Cs2HgPbS4 (C2)
functional: r²SCAN
average electron effective mass: 0.58 m_0

BAl3P2As2 (Pmm2)
functional: WC
average electron effective mass: 0.35 m_0

KLi2BN2 (I4/mmm)
functional: r²SCAN
average electron effective mass: 0.51 m_0

Pb6SSe3Te2 (C2/m)
functional: r²SCAN
remark: doubtful
average electron effective mass: 0.17 m_0

NaVCl6 (R-3)
functional: PBEsol
remark: doubtful
average electron effective mass: 3.13 m_0

CaCu2SiS4 (I-42m)
functional: r2SCAN+D3(BJ)-ATM
average electron effective mass: 0.80 m_0

BaCaTiSnO6 (F-43m)
functional: mBEEF
remark: doubtful
average electron effective mass: 3.63 m_0

Mo3S5Se (R3)
functional: vdW-DF2
average electron effective mass: 1.33 m_0

Rb2NaRhF6 (Fm-3m)
functional: PBEsol
average electron effective mass: 1.84 m_0

KNaMg2Sn4O10F2 (C2/m)
functional: PBEsol
average electron effective mass: 0.42 m_0

K4H2ClBr (P2/m)
functional: r²SCAN
average electron effective mass: 0.49 m_0

ordered Mg0.5Hg0.5Te (P3m1)
functional: GLLB-SC
average electron effective mass: 0.07 m_0

HgZn2Te3 (C2)
functional: r²SCAN
average electron effective mass: 0.21 m_0

ordered Sc0.5In0.25Al0.25N (R-3m)
functional: rMS-RPBEl
average electron effective mass: 0.53 m_0

LiTaN2 (I-42d)
functional: r²SCAN
average electron effective mass: 0.50 m_0

ordered Sr0.5Ca0.5S (R-3m)
functional: PBEsol+D3
average electron effective mass: 0.37 m_0

Ga2Al2Te5Se (Cm)
functional: LDA
remark: doubtful
average electron effective mass: 0.41 m_0

Al2SiS (I-42d)
functional: r²SCAN
average electron effective mass: 0.34 m_0

K4CdP2 (R-3m)
functional: LDA
average electron effective mass: 0.26 m_0

ordered MgSe0.5Te0.5 (R-3m)
functional: r²SCAN
average electron effective mass: 0.26 m_0

Ag4Ti2SeSTe4 (Cm)
functional: r²SCAN
average electron effective mass: 0.64 m_0

FrCsAgGaCl6 (F-43m)
functional: r²SCAN
average electron effective mass: 0.29 m_0

YTl2BiSe2S2 (P2/m)
functional: r²SCAN
average electron effective mass: 0.20 m_0

GaSbTeO6 (P312)
functional: r²SCAN
average electron effective mass: 0.37 m_0